First-principles data

Compound; System; Functional; Remark; Result
C vacancy near the interface of SiO2 on the polar faces of 4H-SiC (model 3); 3.2 Å into the 4H-SiC from interface 2, the C face, (000-1), of 4H-SiC against SiO2, at a site bonded to 4 Si; HSE; "one site in one model; the carrier is trapped on other atoms nearby; involves a charge that breaks a bond of the interface's own"; "net spin moment of the cell at charge -2 0.00 μB; shortest Si···Si separation across the vacancy, charge state -2 2.65 Å"
Hf on Si's site near the interface of pseudomorphic Si0.75Ge0.25 on Si(001); 2.0 Å into the Si from interface 1, at a site bonded to 4 Si; HSE; one site in one model; "net spin moment of the cell at charge +2 0.00 μB; shortest bond length of the Hf atom, to Si, charge state +2 2.574 Å; atomic charge of Hf in the intrinsic atomic orbital basis, charge state +2 0.58 e"
V_As near the interface of Al2O3 with cation-terminated In0.5Ga0.5As(001); 2.0 Å into the In0.5Ga0.5As from interface 1, the upper cation-terminated (001) face of In0.5Ga0.5As against Al2O3, at a site bonded to 2 Ga + 2 In; HSE; one site in one model; "net spin moment of the cell at charge +2 1 μB; shortest In···In separation across the vacancy, charge state +2 4.46 Å; maximum on-site spin moment from Hirshfeld partitioning, on In, charge state +2 0.44 μB"
one Cl atom on free-standing monolayer h-BN with a six-atom hole (one ring); where it lands; rev-vdW-DF2 on r2SCAN+rVV10 geometries; -; net spin magnetisation 1 μB
interstitial O near the interface of non-crystalline Al2O3 on β-Ga2O3(-201); 4.2 Å into the β-Ga2O3 from interface 1, bonded to 2 O at charge +2, bonded to 3 Ga at charge -2; HSE; one site in one model; "net spin moment of the cell at charge -1 1 μB; shortest bond length of the O atom, to Ga, charge state -1 1.983 Å; atomic charge of O in the intrinsic atomic orbital basis, charge state -1 -0.54 e; maximum on-site spin moment from Hirshfeld partitioning, on O, charge state -1 0.65 μB"
oxygen interstitial close to the amorphous HfO2/amorphous In2O3 interface; 6.9 Å into the amorphous In2O3 from interface 1, bonded to 2 O at charge +2, bonded to 4 In at charge -2; HSE; "one site in one model; its depth differs with its charge"; "net spin moment of the cell at charge -2 0.00 μB; shortest bond length of the O atom, to In, charge state -2 2.121 Å; atomic charge of O in the intrinsic atomic orbital basis, charge state -2 -0.85 e"
O vacancy near the interface of SiO2 on the polar faces of Al0.25Ga0.75N; 1.0 Å into the amorphous SiO2 from interface 1, the metal face, (0001), of Al0.25Ga0.75N against SiO2, at a site bonded to 1 Al + 1 Si; HSE; one site in one model; "net spin moment of the cell at charge +2 0.00 μB; d_min(Si-Al) across the vacancy, q = +2 5.16 Å"
N_Si near the SiO2/Si(001) interface; 2.9 Å into the Si from interface 2, at a site bonded to 4 Si; HSE; one site in one model; "net spin moment of the cell at charge -1 0.00 μB; shortest bond length of the N atom, to Si, charge state -1 1.804 Å; atomic charge of N in the intrinsic atomic orbital basis, charge state -1 -0.98 e"
V_O+NH near the interface of amorphous Al2O3 on amorphous InGaZnO4; 0.7 Å into the amorphous InGaZnO4 from interface 2; HSE; "one site in one model; the passivant doesn't stay bonded at the defect"; net spin moment of the cell at charge +6 0.00 μB
O_i near the SiO2/Si-strained Si0.5Ge0.5(001) interface; 0.1 Å into the Si0.5Ge0.5 from interface 1, bonded to 2 Si at charge 0, bonded to 2 Si at charge -2; HSE; "one site in one model; its rebonding leaves an atom further out short of a bond"; "net spin moment of the cell at charge -2 0.00 μB; shortest bond length of the O atom, to Si, charge state -2 1.651 Å; atomic charge of O in the intrinsic atomic orbital basis, charge state -2 -0.91 e"
interstitial Ga near the interface of amorphous Al2O3 on amorphous InGa3Zn2O8; 5.2 Å into the amorphous Al2O3 from interface 2, bonded to 4 O at charge +3, bonded to 1 O at charge +1; HSE; one site in one model; "net spin moment of the cell at charge +1 0.00 μB; shortest bond length of the Ga atom, to O, charge state +1 2.030 Å; atomic charge of Ga in the intrinsic atomic orbital basis, charge state +1 0.56 e"
interstitial Cl near the interface of amorphous SiO2 on amorphous InGaZnO4; 0.1 Å into the amorphous InGaZnO4 from interface 2, bonded to 1 O at charge +1, bonded to 1 In + 1 Si at charge -1; HSE; one site in one model; "net spin moment of the cell at charge 0 1 μB; shortest bond length of the Cl atom, to In, charge state 0 2.714 Å; atomic charge of Cl in the intrinsic atomic orbital basis, charge state 0 -0.06 e; maximum on-site spin moment from Hirshfeld partitioning, on Cl, charge state 0 0.46 μB"
NH3 substituting for S in freestanding monolayer 2H-WS2; -; HSE; "the same atoms are lower as another defect; such sites, shapes and spins missed their lab check"; "μ_spin, net, at charge +2 0.0 μB; μ_spin, net, at charge +1 1 μB; μ_spin, net, at charge 0 0.0 μB; μ_spin, net, at charge -1 1 μB"
interstitial hydrogen near the interface between Al2O3 and Ge(001); 0.0 Å into the amorphous Al2O3 from interface 2, the lower (001) face of Ge against Al2O3, bonded to 1 O at charge +1, bonded to 1 Ge at charge -1; HSE; "one site in one model; its depth differs with its charge"; "net spin moment of the cell at charge -1 0.00 μB; shortest bond length of the H atom, to Ge, charge state -1 1.606 Å; atomic charge of H in the intrinsic atomic orbital basis, charge state -1 -0.17 e"
an O vacancy near the interface of amorphous HfO2 on monolayer MoS2; 5.0 Å into the amorphous HfO2 from interface 2, at a site bonded to 3 Hf; HSE06+D3(BJ); "one site in one model; the defect moves or rebonds away from this site"; "net spin moment of the cell at charge +2 0.00 μB; shortest Hf···Hf separation across the vacancy, charge state +2 3.41 Å"
V_Ge near the interface of HfO2/SiO2 on Si0.75Ge0.25(001) strained to Si; 7.3 Å into the Si0.75Ge0.25 from interface 4, the lower (001) face of Si0.75Ge0.25 against SiO2, at a site bonded to 1 Ge + 3 Si; HSE; one site in one model; "net spin moment of the cell at charge +1 1 μB; d_min(Si-Ge) across the vacancy, q = +1 2.98 Å; maximum on-site spin moment from Hirshfeld partitioning, on Si, charge state +1 0.46 μB"
interstitial hydrogen near the interface between GeO2 and Ge(001); 2.5 Å into the Ge from interface 2, bonded to 1 O at charge +1, bonded to 1 Ge at charge -1; HSE; one site in one model; "net spin moment of the cell at charge -1 0.00 μB; shortest bond length of the H atom, to Ge, charge state -1 1.527 Å; atomic charge of H in the intrinsic atomic orbital basis, charge state -1 -0.03 e"
O vacancy near the interface of a-SiO2 on ML MoS2; 4.1 Å into the amorphous SiO2 from interface 1, at a site bonded to 2 Si; HSE06+D3(BJ); one site in one model; "net spin moment of the cell at charge 0 0.00 μB; shortest Si···Si separation across the vacancy, charge state 0 2.39 Å"
one excess Co atom in amorphous Si-rich silicon nitride (SiN) hydrogenated to 13 at.% H; charge 0, mean over cells; r²SCAN; the glass is a bond-switching model; "M_tot (initial state of migration) 2 μB; distance from Co to its nearest atom at the start of migration 1.75 Å; strain energy of the glass in the initial state of migration 2.01 eV"
an O vacancy with 2 La in place of 2 Hf beside it near the interface of amorphous HfO2 on amorphous SiO2; 5.5 Å into the amorphous HfO2 from interface 1; HSE; one site in one model; net spin moment of the cell at charge 0 0.00 μB
an O vacancy with added 2 F near the interface of amorphous SiO2 on β-Ga2O3(-201); 1.0 Å into the β-Ga2O3 from interface 1; HSE; one site in one model; "net spin moment of the cell at charge +1 1 μB; maximum on-site spin moment from Hirshfeld partitioning, on O, charge state +1 0.81 μB"
V_O–2H complex near the a-Al2O3/monolayer MoS2 interface; 1.5 Å into the amorphous Al2O3 from interface 1; HSE06+D3(BJ); one site in one model; net spin moment of the cell at charge +2 0.00 μB
F on N's site with added H near the interface of Si3N4 on the polar faces of GaN; 3.2 Å into the GaN from interface 1, the Ga face, (0001), of GaN against Si3N4; HSE; "one site in one model; its depth differs with its charge"; net spin moment of the cell at charge +3 0.00 μB
V_N–H complex near the Si(001)/Si3N4 interface; 3.7 Å into the amorphous Si3N4 from interface 1; HSE; one site in one model; "net spin moment of the cell at charge 0 0.00 μB; shortest bond length of the H atom, to Si, charge state 0 1.460 Å; atomic charge of H in the intrinsic atomic orbital basis, charge state 0 -0.20 e"